crystal & space group & functional & remark & excess enthalpy over a mechanical mixture of C2/m Li$_3$TaO$_4$ and C2/m Na$_3$TaO$_4$ [meV atom⁻¹] \\
\hline
Na$_2$LiTaO$_4$ & Cm & SevenNet-l3i5 (machine-learned potential) & doubtful: the cell and its end members may not have kept one structure & 21.62 \\